[r²SCAN+U] Ni18MnO20 (I4/mmm): enthalpy of formation = -1.28 eV atom⁻¹